Calculated properties

[optB88-vdW//r²SCAN+rVV10] bare TiN(100), reaction [C4H6O2]H* + RuO4 → [C4H6O2]ORuO2(OH)* at a full inhibitor layer of butanoic acid (bound by nPrCOOH → C4H7O2* + ½ H2; 5.6 per nm²), 1.78 nm² cell (remark: not checked against measurements): reaction energy from the separated reactants to the adsorbed products = -0.96 eV
[optB88-vdW//r²SCAN+rVV10] pristine W(110), reaction SiH3(NiPr2) → SiH2(NiPr2)* + H* (SiH3(NiPr2) = (diisopropylamino)silane) at a full inhibitor layer of butanethiol (bound by BuSH → C4H9S* + ½ H2; 6.1 per nm²), 1.48 nm² cell (remark: not checked against measurements; from a constrained structure, not a true saddle): energy of the transition state with respect to the separated reactants = 5.48 eV, activation energy from the adsorbed state = 6.01 eV
[transition-state theory on r²SCAN+rVV10] a-InGaZnO₄ with a surface OH coverage of 6.9 per nm², reaction [C6H6N]* + Ru(tmm)(CO)3 → [C6H6N]Ru(tmm)(CO)2* + CO (Ru(tmm)(CO)3 = tricarbonyl(trimethylenemethane)ruthenium) at a full inhibitor layer of aniline (bound by aniline + OH* → C6H6N* + H2O; 4.3 per nm²), 1.16 nm² cell, gas at 10 Pa (remark: not checked against measurements; from a constrained structure, not a true saddle; one patch of a glass that a learned potential made; the slab has a lower form; with estimated vibrations): lg(A/s⁻¹) for the forward reaction of the adsorbed reactant, T = 250 °C = 12.9, log10 k_fwd (k_fwd in s⁻¹, adsorbed reactant) at 250 °C = -25.4
[transition-state theory on r²SCAN+rVV10] pristine Co(0001), reaction Ru(EtCp)2 → C14H17Ru* + H* (by C-H scission; Ru(EtCp)2 = bis(ethylcyclopentadienyl)ruthenium) at a full inhibitor layer of trimethoxy(propyl)silane (bound by Si(nPr)(OMe)3 → SiC6H15O3* + ½ H2; 1.4 per nm²), 1.47 nm² cell, gas at 10 Pa (remark: not checked against measurements; an unconfirmed saddle; assumes that the H is carried off; the inhibitors move aside, over an unknown barrier; with estimated vibrations): lg(r_net / s⁻¹) per site, competing pathways excluded, T = 150 °C = -1.5, lg(r_net / s⁻¹) per site, competing pathways excluded, T = 250 °C = -1.5, lg(r_net / s⁻¹) per site, competing pathways excluded, T = 350 °C = -1.4
[transition-state theory on r²SCAN+rVV10] clean (010) surface of orthorhombic NiSi (Pnma, b < a and b < c), tricarbonyl(2,3-dimethylbutadiene)ruthenium adsorbed, 1.13 nm² cell, gas at 10 Pa (remark: not checked against measurements; a lower, reacted state exists; includes a rearrangement of the surface; the slab has a lower form): log10 θ_mol,eq (fractional, non-reactive) at 250 °C = 0.0
[transition-state theory on rev-vdW-DF2//r²SCAN+rVV10] amorphous HfO2 with 6.7 OH per nm², reaction O-H* + HfCp(NMe2)3 → O-Hf(C5H5)(NMe2)2* + HNMe2 (HfCp(NMe2)3 = (cyclopentadienyl)tris(dimethylamido)hafnium) at a full inhibitor layer of 1,2,4-triazole (bound by triazole + OH* → C2H2N3* + H2O; 4.2 per nm²), 1.19 nm² cell, gas at 10 Pa (remark: not checked against measurements; a surface atom is drawn up, over an unknown barrier; from a constrained structure, not a true saddle; one patch of a glass that a learned potential made; with estimated vibrations): log10 k_fwd (k_fwd in s⁻¹, adsorbed reactant) at 250 °C = -10.0
[r²SCAN+rVV10] Si(100)-(2×1), with one NH2 and one H on each dimer, and every NH2 on the same side of the row, (cyclopentadienyl)tris(dimethylamido)hafnium adsorbed, 1.18 nm² cell (remark: not checked against measurements): molecular adsorption energy (negative if bound) = -0.77 eV
[transition-state theory on optB88-vdW//r²SCAN+rVV10] amorphous SiO2 with 4.1 OH per nm², reaction O-[C3H9Si]* + LaCp3 → O-La(C5H5)2* + [C3H9Si]C5H5 (LaCp3 = tris(cyclopentadienyl)lanthanum) at a full inhibitor layer of (dimethylamino)trimethylsilane (bound by SiMe3(NMe2) + H* → SiC3H9* + C2H7N; 2.8 per nm²), less one molecule per cell,, 1.45 nm² cell, gas at 10 Pa (remark: not checked against measurements; one patch of a glass that a learned potential made; the slab has a lower form; with estimated vibrations): lg(r_net / s⁻¹) per site, competing pathways excluded, T = 150 °C = -24.7, lg(r_net / s⁻¹) per site, competing pathways excluded, T = 250 °C = -19.9, lg(r_net / s⁻¹) per site, competing pathways excluded, T = 350 °C = -17.1
[transition-state theory on ωB97M-V//r²SCAN+rVV10] hydroxylated monoclinic ZrO2(-111), with 4.5 bridging OH per nm², carrying the product of O-H* + Mo(NtBu)2(NMe2)2 → O-Mo(NtBu)2(NMe2)* + HNMe2, H2 adsorbed, 1.33 nm² cell (remark: not checked against measurements): Arrhenius activation energy E_a,des for desorption of the intact molecule, T = 250 °C = 0.02 eV, base-10 logarithm of the rate constant for desorption of the intact molecule in s⁻¹ at 150 °C = 12.8, base-10 logarithm of the rate constant for desorption of the intact molecule in s⁻¹ at 250 °C = 12.8, base-10 logarithm of the rate constant for desorption of the intact molecule in s⁻¹ at 350 °C = 12.8, base-10 logarithm of the rate constant for desorption of the intact molecule in s⁻¹ at 450 °C = 12.8
[transition-state theory on optB88-vdW//r²SCAN+rVV10] wurtzite CoO(0001) with 5.7 bridging OH per nm² (a model of cobalt's native oxide), carrying the product of MoO2Cl2 → MoO2Cl* + Cl*, reaction MoO2Cl* + H2 → MoHO2* + HCl, 1.40 nm² cell, gas at 10 Pa (remark: not checked against measurements; this method nearly closes the oxide's gap): lg(r_net / s⁻¹) per site, competing pathways excluded, T = 150 °C = -12.7, lg(r_net / s⁻¹) per site, competing pathways excluded, T = 250 °C = -9.8, lg(r_net / s⁻¹) per site, competing pathways excluded, T = 350 °C = -7.8, lg(r_net / s⁻¹) per site, competing pathways excluded, T = 450 °C = -6.4
[transition-state theory on HSE06-D3(BJ)//r²SCAN+rVV10] Si₀.₅Ge₀.₅(100)(2×1) at 1 ML H coverage (one H on each dimer atom), MoOCl4 adsorbed, 1.22 nm² cell (remark: not checked against measurements; an electron probably moves on adsorption; its electronic state is in doubt; one random arrangement of the alloy): Arrhenius activation energy E_a,des for desorption of the intact molecule, T = 250 °C = 0.91 eV, base-10 logarithm of the rate constant for desorption of the intact molecule in s⁻¹ at 150 °C = 5.8, base-10 logarithm of the rate constant for desorption of the intact molecule in s⁻¹ at 250 °C = 7.9, base-10 logarithm of the rate constant for desorption of the intact molecule in s⁻¹ at 350 °C = 9.2, base-10 logarithm of the rate constant for desorption of the intact molecule in s⁻¹ at 450 °C = 10.2
[optB88-vdW//r²SCAN+rVV10] Mo(110), with half a layer of O in threefold hollows (2×1), reaction Ru(tmm)(CO)3 → RuC6H6O2* + CO* (Ru(tmm)(CO)3 = tricarbonyl(trimethylenemethane)ruthenium), 1.12 nm² cell (remark: not checked against measurements): reaction energy from the separated reactants to the adsorbed products = -0.88 eV
[r²SCAN+rVV10] bare Cu(111), reaction Ru(EtCp)2 → C14H17Ru* + H* (by C-H scission; Ru(EtCp)2 = bis(ethylcyclopentadienyl)ruthenium) at a full inhibitor layer of 1,2,4-triazole (bound by triazole → C2H2N3* + ½ H2; 5.4 per nm²), 1.48 nm² cell (remark: not checked against measurements; a lower path may exist; the inhibitors move aside, over an unknown barrier): energy of the transition state with respect to the separated reactants = 1.20 eV, activation energy from the adsorbed state = 1.96 eV, change in transition-state energy due to the inhibitor (inhibited − uninhibited, most favorable site on each) = 1.24 eV
[transition-state theory on rev-vdW-DF2//r²SCAN+rVV10] clean NiAl (110) facet, tetrakis(ethylmethylamido)hafnium adsorbed, 0.92 nm² cell (remark: not checked against measurements; crowded by its periodic images): Arrhenius activation energy E_a,des for desorption of the intact molecule, T = 250 °C = 1.85 eV, base-10 logarithm of the rate constant for desorption of the intact molecule in s⁻¹ at 150 °C = 1.2, base-10 logarithm of the rate constant for desorption of the intact molecule in s⁻¹ at 250 °C = 5.5, base-10 logarithm of the rate constant for desorption of the intact molecule in s⁻¹ at 350 °C = 8.3, base-10 logarithm of the rate constant for desorption of the intact molecule in s⁻¹ at 450 °C = 10.3
[HSE06-D3(BJ)//r²SCAN+rVV10] a-Al₂O₃ with a surface OH coverage of 7.2 per nm², reaction O-H* + MoCl5 → O-MoCl4* + HCl at a full inhibitor layer of trimethoxy(phenyl)silane (bound by SiPh(OMe)3 + H* → SiC8H11O2* + CH4O; 1.8 per nm²), less one molecule per cell,, 1.11 nm² cell (remark: not checked against measurements; one patch of a glass that a learned potential made; the slab has a lower form): energy of the transition state with respect to the separated reactants = -1.17 eV, activation energy from the adsorbed state = 0.63 eV, change in transition-state energy due to the inhibitor (inhibited − uninhibited, most favorable site on each) = 0.27 eV, reaction energy from the separated reactants to the adsorbed products = -2.18 eV, ΔE_rxn (separated reactants → separated products) = -1.86 eV
[r²SCAN+rVV10] pristine Ru(0001), reaction Ru(tmm)(CO)3 → Ru(tmm)(CO)2* + CO* (Ru(tmm)(CO)3 = tricarbonyl(trimethylenemethane)ruthenium) at a full inhibitor layer of butylsilane (bound by SiH3(nBu) → SiC4H10* + H2; 6.3 per nm²), less one molecule per cell,, 1.57 nm² cell (remark: not checked against measurements; a higher saddle may lie on the way; a spectator ligand has slipped on or left its metal; from a constrained structure, not a true saddle; other bonds change too; the inhibitors move aside, over an unknown barrier; the reference layer relaxed to a lower form): energy of the transition state with respect to the separated reactants = 2.21 eV, activation energy from the adsorbed state = 2.63 eV, change in transition-state energy due to the inhibitor (inhibited − uninhibited, most favorable site on each) = 6.15 eV
[optB88-vdW//r²SCAN+rVV10] pristine Rh(111), reaction C4H9S* → C4H8 + SH* at a full inhibitor layer of butanethiol (bound by BuSH → C4H9S* + ½ H2; 7.0 per nm²), 0.99 nm² cell (remark: r2SCAN+rVV10 missed its lab check on layers' densities and losses; its electronic state is in doubt; r2SCAN+rVV10's magnetism here may be an artefact): energy of reaction to the adsorbed products = 0.59 eV, reaction energy to the separated products = 1.15 eV, energy required to desorb the gaseous product = 0.56 eV
[optB88-vdW//r²SCAN+rVV10] amorphous MoO3 with 4.1 OH per nm² (a model of molybdenum's native oxide), reaction [C5H4N]H* + Ru(EtCp)2 → [C5H4N]Ru(EtCp)* + EtCpH (Ru(EtCp)2 = bis(ethylcyclopentadienyl)ruthenium) at a full inhibitor layer of pyridine (bound by pyridine → C5H4N* + H*; 2.0 per nm²), less one molecule per cell,, 1.46 nm² cell (remark: not checked against measurements; a structure isn't fully relaxed; from a constrained structure, not a true saddle; one patch of a glass that a learned potential made): energy of the transition state with respect to the separated reactants = 1.87 eV, activation energy from the adsorbed state = 3.05 eV
[HSE06-D3(BJ)//r²SCAN+rVV10] hydroxylated (0001) face of hexagonal wurtzite ZnO with OH in bridging positions at 5.6 groups per nm², reaction MoCl5 → MoCl4* + Cl* at a full inhibitor layer of (dimethylamino)trimethylsilane (bound by SiMe3(NMe2) + H* → SiC3H9* + C2H7N; 2.8 per nm²), 1.44 nm² cell (remark: not checked against measurements; the polar slab has an unscreened field; the top may be a constrained point on the way into the layer): energy of the transition state with respect to the separated reactants = 0.16 eV, change in transition-state energy due to the inhibitor (inhibited − uninhibited, most favorable site on each) = 4.86 eV
[transition-state theory on HSE06-D3(BJ)//r²SCAN+rVV10] amorphous WO3 with 4.1 OH per nm² (a model of tungsten's native oxide), reaction O-H* + HfCl4 → O-HfCl3* + HCl at a full inhibitor layer of trimethoxy(propyl)silane (bound by Si(nPr)(OMe)3 + H* → SiC5H13O2* + CH4O; 2.0 per nm²), 1.46 nm² cell, gas at 10 Pa (remark: not checked against measurements; a higher saddle may lie on the way; an unconfirmed saddle; one patch of a glass that a learned potential made; with estimated vibrations): E_a(from adsorbed state, 250 °C) in the Arrhenius rate law = 1.21 eV, log10 k_fwd (k_fwd in s⁻¹, adsorbed reactant) at 250 °C = 1.4, log k_b (base 10, backward reaction, s⁻¹) at 250 °C = 3.9, lg of the reactive collision probability at the surface at 250 °C = -7.6
[transition-state theory on rev-vdW-DF2//r²SCAN+rVV10] clean CoSi₂(111) terminated by a Si-Co-Si trilayer, reaction aniline → NHPh* + H* (by N-H scission), 1.10 nm² cell, gas at 10 Pa (remark: this method missed its lab check on sticking probabilities; assumes that the H is carried off; with estimated vibrations): lg(r_net / s⁻¹) per site, competing pathways excluded, T = 150 °C = 2.1, lg(r_net / s⁻¹) per site, competing pathways excluded, T = 250 °C = 1.6, lg(r_net / s⁻¹) per site, competing pathways excluded, T = 350 °C = 1.3, lg(r_net / s⁻¹) per site, competing pathways excluded, T = 450 °C = 1.1
[transition-state theory on rev-vdW-DF2//r²SCAN+rVV10] a-Ta₂O₅ with a surface OH coverage of 4.7 per nm², reaction O-H* + SiMe3(NMe2) → O-SiMe3* + HNMe2 (SiMe3(NMe2) = (dimethylamino)trimethylsilane), 1.27 nm² cell, gas at 10 Pa (remark: this method missed its lab check on sticking probabilities; a lower path may exist; one patch of a glass that a learned potential made; the slab has a lower form): lg(r_net / s⁻¹) per site, competing pathways excluded, T = 150 °C = 2.7, lg(r_net / s⁻¹) per site, competing pathways excluded, T = 250 °C = 1.6, lg(r_net / s⁻¹) per site, competing pathways excluded, T = 350 °C = 0.8, lg(r_net / s⁻¹) per site, competing pathways excluded, T = 450 °C = 0.3
[transition-state theory on ωB97M-V//r²SCAN+rVV10] amorphous Si3N4 with 4.3 NH2 and 4.3 NH per nm², reaction [C8H17O3P]H* + HfCl4 → [C8H17O3P]HfCl3* + HCl at a full inhibitor layer of octylphosphonic acid (bound by OctPO3H2 + NH2* → PC8H18O3* + NH3; 4.3 per nm²), less one molecule per cell,, 1.16 nm² cell, gas at 10 Pa (remark: not checked against measurements; a chelated product may be lower; from a constrained structure, not a true saddle; its edge-sharing tetrahedra may be unusually reactive; one patch of a glass that a learned potential made; the reference layer relaxed to a lower form; the separated products may be too high; the slab has a lower form; the top may be a constrained point on the way into the layer; with estimated vibrations): lg(r_net / s⁻¹) per site, competing pathways excluded, T = 150 °C = 1.3, lg(r_net / s⁻¹) per site, competing pathways excluded, T = 250 °C = 0.9, lg(r_net / s⁻¹) per site, competing pathways excluded, T = 350 °C = 0.7